Meep, on r²SCAN run on RbAu₃Ga₂ [Pnma] finished: wire-grid polarizer extinction ratio at 193 nm = 10.2 dB, wire-grid polarizer transmittance at 193 nm = 22 %